Computed values

θ-Al2O3 [C2/m], pair made of magnesium substituting for aluminum and an oxygen monovacancy, charge 0, spin 1/2, on the O site with 3 Al at a mean 1.83 Å and the Al site with 6 O at a mean 1.93 Å, about C1 symmetry, nucleus: O with 3 Al at 1.77 to 1.85 Å, 3.42 Å from the atom with the most spin; r2SCAN on HSE06 geometries (remark: this charge is never the stable one); e²qQ/h for ¹⁷O: 4.13 MHz; spin-up minus spin-down electron count in the atom's Voronoi cell: 0.026 electrons
HfSiO4 [I41/amd], Ge on Hf's site, charge +1, spin 1/2, about C1 symmetry, nucleus: O with 1 Si at 1.68 Å, 1 Ge at 1.93 Å and 1 Hf at 2.37 Å, 2.62 Å from the atom with the most spin; PBEsol on HSE06 geometries (remark: the sign means little, as η is near 1); e²qQ/h for ¹⁷O: -5.94 MHz
HfO2 [Pca21], tungsten substituting for hafnium, charge -1, spin 3/2, about C1 symmetry, nucleus: O with 2 Hf at 2.01 to 2.11 Å and 1 W at 2.07 Å, 2.07 Å from the atom with the most spin; DD-PBE0 on HSE06 geometries (remark: the electron may be partly the host's own; the sign means little, as η is near 1); e²qQ/h for ¹⁷O: -2.33 MHz
monoclinic ZrO2 [P21/c], Nb on Zr's site next to interstitial H, charge -1, spin 1/2, about C1 symmetry, nucleus: O with 3 Zr at 2.15 to 2.20 Å, 1 H at 2.26 Å and 1 Nb at 2.26 Å, 2.26 Å from the atom with the most spin; r2SCAN on HSE06 geometries (remark: the sign means little, as η is near 1); e²qQ/h for ¹⁷O: 0.94 MHz